{"formula": "CaSb2O6 (calcium metaantimonate)", "sg": "No. 12", "xc": "LDA", "heat of formation [eV per atom]": -1.83}
{"formula": "Y6SbAs3Se2", "sg": "No. 5", "xc": "r2SCAN", "heat of formation [eV per atom]": -1.88}
{"formula": "SnGeSi6", "sg": "No. 156", "xc": "MS1", "remark": "doubtful: it includes the strain energy of another functional's geometry", "heat of formation [eV per atom]": 0.12}
{"formula": "KAlO2 (potassium metaaluminate)", "sg": "No. 5", "xc": "PBEsol", "heat of formation [eV per atom]": -2.43, "observed": "KAlO2 (Pbca): formation enthalpy -1141 kJ/mol (298 K)"}
{"formula": "NbZrHfTe6", "sg": "No. 156", "xc": "r2SCAN+rVV10", "heat of formation [eV per atom]": -0.83}
{"formula": "Pb6LaCa", "sg": "No. 225", "xc": "PET-OMAD-S (machine-learned potential)", "heat of formation [eV per atom]": -0.37}
{"formula": "NaRbTe", "sg": "No. 129", "xc": "SevenNet-0 (machine-learned potential)", "remark": "doubtful: it relaxed to a cell whose proportions differ from the given one's by over 8%", "heat of formation [eV per atom]": -1.03}
{"formula": "YK2O6Br", "sg": "No. 225", "xc": "BLYP", "heat of formation [eV per atom]": -1.19}